Calculated properties

At the r2SCAN level, Pt2Ga5 (C2/c) shows an electric field gradient (EFG) V_zz at platinum nuclei of 13.5 ×10²¹ V/m² and a platinum electric field gradient (EFG) asymmetry parameter of 0.46. At the r2SCAN level, SrCa4Zn2 (P21/m) shows an electric field gradient (EFG) V_zz at strontium nuclei of -2.29 ×10²¹ V/m², a strontium electric field gradient (EFG) asymmetry parameter of 0.85, a Sr quadrupolar coupling magnitude of 16.9 MHz and a highest nuclear quadrupole resonance frequency of strontium of 2.64 MHz. At the r2SCAN level, Mg6Rh2Pt (P42/mnm) shows an electric field gradient (EFG) V_zz at platinum nuclei of 6.53 ×10²¹ V/m² and a platinum electric field gradient (EFG) asymmetry parameter of 0.34. At the r2SCAN+rVV10 level, HgO2 (C2/m) shows an electric field gradient (EFG) V_zz at mercury nuclei of -51.3 ×10²¹ V/m², a mercury electric field gradient (EFG) asymmetry parameter of 0.70, a Hg quadrupolar coupling magnitude of 480 MHz and a highest nuclear quadrupole resonance frequency of mercury of 259 MHz. According to r2SCAN, AcMgOsO6 (P312) has an electric field gradient (EFG) V_zz at osmium nuclei of -29.7 ×10²¹ V/m², an osmium electric field gradient (EFG) asymmetry parameter of 0.00, an Os quadrupolar coupling magnitude of 618 MHz and a highest nuclear quadrupole resonance frequency of osmium of 309 MHz. According to r2SCAN, AuGeSiP3 (Cm) has an electric field gradient (EFG) V_zz at gold nuclei of -4.77 ×10²¹ V/m², a gold electric field gradient (EFG) asymmetry parameter of 0.48, an Au quadrupolar coupling magnitude of 63.1 MHz and a highest nuclear quadrupole resonance frequency of gold of 32.7 MHz. At the r2SCAN level, LaYCo8B2 (P6/mmm) shows an electric field gradient (EFG) V_zz at lanthanum nuclei of 7.53 ×10²¹ V/m², a lanthanum electric field gradient (EFG) asymmetry parameter of 0.03, a La quadrupolar coupling magnitude of 37.5 MHz, a highest nuclear quadrupole resonance frequency of lanthanum of 8.04 MHz, an electric field gradient (EFG) V_zz at yttrium nuclei of 8.66 ×10²¹ V/m² and an yttrium electric field gradient (EFG) asymmetry parameter of 0.21. According to r2SCAN, MgAuZn (Cmcm) has an electric field gradient (EFG) V_zz at gold nuclei of 6.48 ×10²¹ V/m² and a gold electric field gradient (EFG) asymmetry parameter of 0.92. According to r2SCAN, NbNiPt2 (Pmmn) has an electric field gradient (EFG) V_zz at platinum nuclei of -5.38 ×10²¹ V/m² and a platinum electric field gradient (EFG) asymmetry parameter of 0.44. According to r2SCAN, Ir6Sn5B2 (P-62m) has an electric field gradient (EFG) V_zz at iridium nuclei of -13.3 ×10²¹ V/m², an iridium electric field gradient (EFG) asymmetry parameter of 0.93, an Ir quadrupolar coupling magnitude of 262 MHz and a highest nuclear quadrupole resonance frequency of iridium of 149 MHz. At the r2SCAN level, La8PtAu2 (C2/m) shows an electric field gradient (EFG) V_zz at platinum nuclei of -9.54 ×10²¹ V/m², a platinum electric field gradient (EFG) asymmetry parameter of 0.75, an electric field gradient (EFG) V_zz at gold nuclei of 23.3 ×10²¹ V/m², a gold electric field gradient (EFG) asymmetry parameter of 0.37, an Au quadrupolar coupling magnitude of 308 MHz and a highest nuclear quadrupole resonance frequency of gold of 157 MHz. According to r2SCAN, CaScPt2 (P4/mmm) has an electric field gradient (EFG) V_zz at platinum nuclei of -1.97 ×10²¹ V/m² and a platinum electric field gradient (EFG) asymmetry parameter of 0.00. At the r2SCAN level, CaPtGeSi (Cmcm) shows an electric field gradient (EFG) V_zz at platinum nuclei of -3.94 ×10²¹ V/m² and a platinum electric field gradient (EFG) asymmetry parameter of 0.18. According to r2SCAN, Tm3Pt (Pnma) has an electric field gradient (EFG) V_zz at platinum nuclei of 27.5 ×10²¹ V/m² and a platinum electric field gradient (EFG) asymmetry parameter of 0.51. According to r2SCAN, TiPd2Au (P4/mmm) has an electric field gradient (EFG) V_zz at gold nuclei of 15.9 ×10²¹ V/m², a gold electric field gradient (EFG) asymmetry parameter of 0.00, an Au quadrupolar coupling magnitude of 211 MHz and a highest nuclear quadrupole resonance frequency of gold of 105 MHz. According to r2SCAN, YbAgAuSi2 (I-4m2) has an electric field gradient (EFG) V_zz at gold nuclei of -7.28 ×10²¹ V/m², a gold electric field gradient (EFG) asymmetry parameter of 0.00, an Au quadrupolar coupling magnitude of 96.2 MHz and a highest nuclear quadrupole resonance frequency of gold of 48.1 MHz. According to r2SCAN+rVV10, KBiHgS3 (P21/m) has an electric field gradient (EFG) V_zz at mercury nuclei of 25.6 ×10²¹ V/m², a mercury electric field gradient (EFG) asymmetry parameter of 0.04, a Hg quadrupolar coupling magnitude of 240 MHz and a highest nuclear quadrupole resonance frequency of mercury of 120 MHz. At the r2SCAN+rVV10 level, HgC2NH8Br3 (P21/m) shows an electric field gradient (EFG) V_zz at mercury nuclei of 35.7 ×10²¹ V/m² and a mercury electric field gradient (EFG) asymmetry parameter of 0.88. According to r2SCAN, EuIrSi3 (I4mm) has an electric field gradient (EFG) V_zz at iridium nuclei of -8.21 ×10²¹ V/m² and an iridium electric field gradient (EFG) asymmetry parameter of 0.00. At the r2SCAN level, Pt2AuGa4 (C2/m) shows an electric field gradient (EFG) V_zz at platinum nuclei of -23.6 ×10²¹ V/m², a platinum electric field gradient (EFG) asymmetry parameter of 0.05, an electric field gradient (EFG) V_zz at gold nuclei of -35.7 ×10²¹ V/m², a gold electric field gradient (EFG) asymmetry parameter of 0.03, an Au quadrupolar coupling magnitude of 472 MHz and a highest nuclear quadrupole resonance frequency of gold of 236 MHz. At the r2SCAN+U level, double perovskite Sr2CrOsO6 (R-3) shows an electric field gradient (EFG) V_zz at osmium nuclei of 0.68 ×10²¹ V/m², an osmium electric field gradient (EFG) asymmetry parameter of 0.00, an Os quadrupolar coupling magnitude of 14.2 MHz and a highest nuclear quadrupole resonance frequency of osmium of 7.12 MHz. At the r2SCAN level, Sr2Ir2In3 (C2/m) shows an electric field gradient (EFG) V_zz at iridium nuclei of -21.0 ×10²¹ V/m² and an iridium electric field gradient (EFG) asymmetry parameter of 0.88. At the r2SCAN level, MnPdAuZn (I-4m2) shows an electric field gradient (EFG) V_zz at gold nuclei of 2.31 ×10²¹ V/m² and a gold electric field gradient (EFG) asymmetry parameter of 0.08. At the r2SCAN level, LiAuF4 (C2/c) shows an electric field gradient (EFG) V_zz at lithium nuclei of 0.041 ×10²¹ V/m², an electric field gradient (EFG) V_zz at gold nuclei of -22.3 ×10²¹ V/m² and a gold electric field gradient (EFG) asymmetry parameter of 0.22.